Computed values

## a-SiO2 (4.1 OH/nm²), reaction O-[C3H9Si]* + AlMe2(OiPr) → O-AlMe(OiPr)* + [C3H9Si]Me (AlMe2(OiPr) = isopropoxodimethylaluminium) at a full inhibitor layer of (dimethylamino)trimethylsilane (bound by SiMe3(NMe2) + H* → SiC3H9* + C2H7N; 2.8 per nm²), less one molecule per cell,, 1.45 nm² cell, gas at 10 Pa
transition-state theory on optB88-vdW//r2SCAN+rVV10 results
remark: not checked against measurements; one patch of a glass that a learned potential made; the slab has a lower form; with estimated vibrations
log10 of the net rate per site in s⁻¹ at 150 °C, for this reaction in the absence of competing ones: -9.1
log10 of the net rate per site in s⁻¹ at 250 °C, for this reaction in the absence of competing ones: -7.9
log10 of the net rate per site in s⁻¹ at 350 °C, for this reaction in the absence of competing ones: -7.1

## Mo(110) surface with a 1/2 ML (2×1) oxygen overlayer in threefold sites, surface Mo atom (bonded to H, O and 10 Mo; 1.2 Å below the adsorbate-free surface's top heavy atom) beside reacted HexSH (split into C6H13S (on Mo) and H (on Mo)), coverage 0.89 per nm²
r2SCAN+rVV10 results
remark: other products may be lower
internuclear distance of the molybdenum-hydrogen bond: 1.98 Å
internuclear distance of the molybdenum-oxygen bond: 2.04 Å
length of the shortest molybdenum–molybdenum bond: 2.60 Å
maximum Mo–Mo bond length: 3.20 Å